Calculated properties

| Formula | Space group | Case | Method | Remark | Result | experiment |
|---|---|---|---|---|---|---|
| (100) N₆Ti₅Zr surface | C2/m | 19.2 Å slab | vdW-DF-C09 | doubtful: it includes the strain energy of another functional's geometry | surface energy per unit area 2.1 J m-2 | - |
| AlAuO₁₂Sb₄ | P2/m | neutral antimony vacancy (site 1 of 2), 36-atom supercell, referenced to the pure elements | GGA-PBEsol | doubtful: it includes the strain energy of another functional's geometry | defect formation energy 5.9 eV | - |
| GaIn₃Se₂Te₂ | P3m1 | - | PBE+D3(BJ) | - | lattice parameter a 4.122 angstrom; unit cell dimension c 16.62 angstrom | - |
| (110) Al₂CuTi surface | P4/mmm | 4.0 Å slab | GGA-PBEsol | - | surface energy per unit area 1.6 J m-2 | - |
| NbO₅Ta | Pm | neutral tantalum vacancy, 28-atom host supercell | GGA-PBEsol | doubtful: the moment doesn't fit the electron count, so bands are partly filled on this k-mesh | total magnetization of the cell 4.561 μB; largest atomic spin magnetic moment 0.891 μB | - |
| (100) Ag₂PdSn surface | Pmmn | 9.3 Å slab | GGA-PBE | - | N(E) within ~0.2 eV of EF 0.363 states/eV per atom | - |
| (111) Pd surface | Fm-3m | 9.1 Å slab | GGA-PBEsol | doubtful: it includes the strain energy of another functional's geometry | surface energy per unit area 1.7 J m-2 | Pd (fcc, Fm-3m): mean surface energy = 2.1 J/m² |
| Sn3Ge | C2/c | (001) surface, 7.9 Å film | GGA-PBEsol | - | surface energy per unit area 0.5 J m-2 | - |
| Mo₂S₃Se | Cm | two-dimensional structure, number of layers: 2 | PBE0@PBE | doubtful | valence band maximum below the vacuum level 5.4 eV | - |
| ZrSn2S6 | C2/m | sheet, 2 layers | DFT-LDA | - | calculated energy gap 0.8 eV | - |
| (11-20) As₂GaIn₂Sb surface | P3m1 | 6.6 Å slab | DFT-LDA | doubtful: it includes the strain energy of another functional's geometry | surface energy per unit area 0.6 J m-2 | - |
| α-cristobalite O₂Si | - | neutral oxygen vacancy, 24-atom host supercell | PBE0@PBE | - | calculated largest energy gap near the Fermi level 7.726 eV; calculated energy gap between occupied and unoccupied states 7.726 eV | undoped O2Si (amorphous, fused silica): band gap = 8.9 eV |
| PtCu2 | Immm | (110) surface, 10.9 Å film | GGA-PBE | - | work function φ 5.1 eV | - |
| InSbTe₃ | R3m | - | DFT-LDA | - | formation energy -0.2 eV/atom | - |
| Li₂NbO₆Ta | R3 | - | PW91 | - | formation energy -2.7 eV/atom | - |
| RuNiGe2 | P4/mmm | (110) surface, 4.3 Å film | GGA-PBEsol | - | average nearest-neighbour interatomic distance 2.497 angstrom; film thickness measured between the outermost atomic centers 2.299 angstrom; closest atom–atom distance 2.473 angstrom | - |